Computed values

We ran hybrid DFT (HSE06) on a (110) slab of NbRh₂Al₃ (roughly 8 angstroms thick, using the ordered phase's crystallographic axes, outermost aluminum atoms replaced by silver) and found that its theoretical energy gap is 0.0 eV.
We ran HISS on the (001) surface of PbSn2S2Se in Cmc21 (8.8 Å film) and found that its theoretical energy gap is 1.5 eV.
When a (001)-oriented surface of tetragonal TaPt₂ in I4/mmm, tetragonal (d_slab = 4.2 Å) is calculated with HSEsol, the theoretical energy gap is 0.0 eV.
We ran DFT (r2SCAN) on a (110)-oriented surface of cubic FeRhCoGa in F-43m, cubic (d_slab = 8.2 Å) and found that its theoretical energy gap is 0.0 eV.
When Cd3O2S in Cc is calculated with HSEsol, the theoretical energy gap is 1.0 eV.
When the (001) surface of PtSeTe in P21/m (13.6 Å film) is calculated with DFT (LDA), the theoretical energy gap is 0.0 eV.
We ran HSEsol on FeCo4Ir7 in P2/m and found that its theoretical energy gap is 0.0 eV.
We ran DFT-PBEsol on a (10-10)-oriented surface of hexagonal Ag₂V₃S₆Se in P-62m, hexagonal (d_slab = 14.1 Å) and found that its theoretical energy gap is 0.0 eV.
When a (001)-oriented surface of orthorhombic ScPdGa in Pnma, orthorhombic (d_slab = 11.2 Å) is calculated with hybrid DFT (HSE06), the theoretical energy gap is 0.0 eV.
We ran AM05 on a (11-20)-oriented surface of trigonal MgCuAs in P3m1, trigonal (d_slab = 6.2 Å) and found that its theoretical energy gap is 0.2 eV.
We ran DFT (r2SCAN) on a 2D form of rhombohedral Co₃NiO₈ in R-3m, rhombohedral (1L) (remark: doubtful: the cells may be in different spin or electronic states, so their differences needn't come from the stated change) and found that its theoretical energy gap is 0.4 eV.
We ran hybrid DFT (HSE06) on monoclinic InAlGa₃P₃As₂ in Cm, monoclinic and found that its theoretical energy gap is 2.1 eV.
When Pt2TeSe in P-6m2 is calculated with DFT (r2SCAN), the theoretical energy gap is 0.0 eV.
When triclinic TlInAs₂P₄Se₁₂ in P1, triclinic is calculated with DFT (LDA), the theoretical energy gap is 1.3 eV.
When a (11-20)-oriented surface of rhombohedral BaPd₂Ga in R-3m, rhombohedral (d_slab = 8.8 Å) is calculated with DFT (LDA), the theoretical energy gap is 0.0 eV.
When TaTiMoAl8Ni in P3m1 is calculated with LAK, the theoretical energy gap is 0.0 eV.
When orthorhombic BaMgS₂ in Pnma, orthorhombic is calculated with HISS+SOC, the theoretical energy gap is 3.8 eV.
We ran DFT-PBEsol on a (11-20)-oriented surface of hexagonal RbScTe₂ in P6₃/mmc, hexagonal (d_slab = 4.3 Å) and found that its theoretical energy gap is 1.8 eV.
We ran rev-vdW-DF2 on a sheet of AgSbGa2S5 in P3m1 (2 layers) and found that its theoretical energy gap is 0.0 eV.
When a (11-20)-oriented surface of hexagonal InSn in P-6m2, hexagonal (d_slab = 14.6 Å) is calculated with HSE12, the theoretical energy gap is 0.0 eV. In the lab, bulk InSn (phase not stated) shows a band gap of 0 eV (a metal, no gap).
When a (110)-oriented surface of tetragonal Ti₅MoZn₄ in P4/mmm, tetragonal (d_slab = 8.9 Å) is calculated with HISS, the theoretical energy gap is 0.0 eV.
We ran DFT (r2SCAN) on the (100) surface of NaCuZrTe3 in Pnma (14.7 Å film) (remark: doubtful: the gap is so narrow that the bands may be crossed or inverted) and found that its theoretical energy gap is 0.1 eV.
When a (110)-oriented surface of rock-salt InAs in Fm-3m, cubic (d_slab = 8.0 Å) is calculated with hybrid DFT (HSE06), the theoretical energy gap is 0.0 eV. In the lab, bulk InAs (phase not stated) shows a band gap of 0.36 eV (direct, approximate value).
We ran DD-RSH-CAM on PbNb2V2O11 in R-3m and found that its theoretical energy gap is 4.6 eV.